{"compound": "orthorhombic AsScTe", "space_group": "Pnma", "system": "(010) slab, film thickness 7.8 Å", "method": "DFT-LDA", "electron affinity (EA) [eV]": 4.49}
{"compound": "hexagonal CuKTe", "space_group": "P6₃/mmc", "system": "(112̄0) slab, film thickness 8.8 Å", "method": "r²SCAN", "IP [eV]": 4.16}
{"compound": "YCrO4F", "space_group": "C2/m", "method": "MGGAC", "calculated width of the largest electronic gap close to EF [eV]": 2.806, "calculated E_LUMO − E_HOMO [eV]": 2.806}
{"compound": "monoclinic CuPdSr₃", "space_group": "P2₁/m", "system": "(010) slab, film thickness 8.3 Å", "method": "DFT-LDA", "remark": "doubtful: it includes the strain energy of another functional's geometry", "surface energy σ [J/m2]": 0.89}
{"compound": "tetragonal FeNaP", "space_group": "P4/nmm", "system": "(101) slab, film thickness 16.4 Å", "method": "GGA-PBEsol", "magnetic moment [μB/atom]": 0.09}
{"compound": "Nb6WAl", "space_group": "Pm-3", "system": "Cd substituting for Al, 1 in 4", "method": "DFT-LDA", "remark": "doubtful: it includes the strain energy of another functional's geometry", "substitution energy E_sub [eV]": 1.33}
{"compound": "SrRh2Zn2", "space_group": "I4/mmm", "system": "(100) surface, 6.4 Å film", "method": "PBEsol+DMFT", "largest paramagnetic-state d-shell local moment at long times [Bohr magnetons]": 0.150, "highest instantaneous on-site magnetic moment of the d electrons [Bohr magnetons]": 1.040, "effective mass enhancement": 1.174}
{"compound": "YRuZn2", "space_group": "I4/mmm", "method": "HSE", "remark": "doubtful: it includes the strain energy of another functional's geometry", "formation energy [eV per atom]": -0.33}
{"compound": "rhombohedral IrO₆Sr₄", "space_group": "R3̄c", "system": "bromine substituting for oxygen, 1 out of 24", "method": "PBE0", "remark": "doubtful", "calculated width of the largest electronic gap close to EF [eV]": 2.209}
{"compound": "tetragonal In₈IrO₈", "space_group": "I4/mmm", "system": "cadmium substituting for indium (site 2 of 2), 1 out of 16", "method": "HSE", "density of states within about 0.4 eV of the Fermi energy [states/eV per atom]": 0.193, "spin polarisation near the Fermi level [%]": -20.22, "net μ_spin per cell [Bohr magnetons]": 0.993, "maximum site-projected spin moment [Bohr magnetons]": 0.054}
{"compound": "tetragonal CrPd₉Ta₂", "space_group": "P4/mmm", "system": "neutral interstitial boron, 24-atom supercell", "method": "r²SCAN", "largest atomic shift in the host crystal [Å]": 0.166}
{"compound": "calcite CCaO₃", "space_group": "R3̄c", "system": "boron substituting for carbon, 1 out of 8", "method": "HSE", "unit-cell parameter a [Å]": 5.010, "unit-cell parameter c [Å]": 17.20, "average distance from the dopant site to its 3 nearest neighbors [Å]": 1.348, "relative change in volume per atom [%]": 0.581}
{"compound": "monoclinic La₂O₆SnSr", "space_group": "P2₁/c", "system": "(001) slab, film thickness 6.0 Å", "method": "GGA-PBEsol", "surface energy σ [J/m2]": 0.73}
{"compound": "tetragonal Al₂Co₃Ti₅", "space_group": "P4/mmm", "system": "(110) slab, film thickness 8.1 Å", "method": "BEEF-vdW", "remark": "doubtful", "E_vac − EF [eV]": 4.31}
{"compound": "monoclinic GaInS₃", "space_group": "Cc", "method": "r²SCAN", "crystal density [g/cc]": 3.802, "⟨dNN⟩ [Å]": 2.289, "unit-cell parameter a [Å]": 11.70, "b [Å]": 6.742, "unit-cell parameter c [Å]": 7.269, "lattice angle β of the conventional cell [°]": 121.2}
{"compound": "orthorhombic FeHfIn₅", "space_group": "Pmmm", "system": "neutral hafnium-on-iron antisite defect, 28-atom simulation cell, with respect to the elemental phases", "method": "PET-OMat-S (machine-learned potential)", "formation energy [eV]": 0.65}
{"compound": "orthorhombic Ba₂HgS₃", "space_group": "Pnma", "system": "neutral sulfur monovacancy (site 3 of 3), 48-atom supercell", "method": "HSE", "largest atomic shift in the host crystal [Å]": 0.914}
{"compound": "MgLaAgSi2", "space_group": "I-4m2", "system": "neutral Si-on-Mg antisite, 25-atom cell", "method": "r²SCAN", "mean radial displacement of the defect's first coordination shell (positive outward) [Å]": -0.141, "largest atomic shift in the host crystal [Å]": 0.149}
{"compound": "rhombohedral Ge₄NiPd₂", "space_group": "R3̄m", "method": "optPBE-vdW", "remark": "doubtful: it includes the strain energy of another functional's geometry", "formation energy [eV per atom]": -0.19}
{"compound": "rhombohedral CGeSi₁₂", "space_group": "R3m", "system": "gallium substituting for germanium, 1 out of 4", "method": "GGA-PBEsol", "density of states within about 0.4 eV of the Fermi energy [states/eV per atom]": 0.096}
{"compound": "tetragonal AgCu₂Ni", "space_group": "I4/mmm", "system": "(100) slab, film thickness 3.7 Å", "method": "TM", "remark": "doubtful", "E_vac − EF [eV]": 4.55}
{"compound": "orthorhombic Ag₃Pt₅", "space_group": "Cmmm", "system": "neutral silver monovacancy (next to 4 Ag and 8 Pt), 32-atom supercell", "method": "r²SCAN", "mean radial displacement of the defect's first coordination shell (positive outward) [Å]": -0.061, "largest atomic shift in the host crystal [Å]": 0.172}
{"compound": "hexagonal AsAu₂PSr₂", "space_group": "P6̄m2", "system": "(112̄0) slab, film thickness 11.0 Å", "method": "BLYP", "remark": "doubtful: it includes the strain energy of another functional's geometry", "surface energy σ [J/m2]": 0.49}
{"compound": "MgSe₃Y₂", "system": "thin (001)-oriented layer, roughly 9 angstroms thick, using the ordered phase's crystallographic axes, outermost yttrium atoms replaced by dysprosium", "method": "PBEsol+U", "magnetic moment [μB/atom]": 1.49}